When cubic In2Ge2O7 is calculated with HSE06, the theoretical band gap is 3.06 eV. Measurements on In2Ge2O7 (C2/m) find a band gap of 4.43 eV.
We ran DD-r²SCANH on orthorhombic KLi2BO3 [Pnma, #62] and found that its theoretical band gap is 8.62 eV.
We ran HSE06 on hexagonal InGaO3 [P63/mmc] and found that its theoretical band gap is 3.31 eV. Experiment gives InGaO3 (β-Ga2O3 type, C2/m) a band gap of 3.3 eV (approximate).
When cubic EuY2O4 [Fd-3m, #227] is calculated with HSE06, the theoretical band gap is 2.15 eV.
We ran r²SCANh on tetragonal Ba2HfO4 [I4/mmm, #139] and found that its theoretical band gap is 4.62 eV.
We ran r2SCAN on tetragonal Fe5GaAl2 [I4/mmm, #139] (spin-restricted) and found that its theoretical band gap is 0.00 eV.
We ran an optimally tuned hybrid with spin-orbit coupling on rhombohedral CdCN2 [R-3m, #166] and found that its theoretical band gap is 4.42 eV.
We ran HSE06+D3 on ilmenite NaNbO3 and found that its theoretical band gap is 5.79 eV. As measured, NaNbO3 (perovskite, Pbcm) has a band gap of 3.3 eV.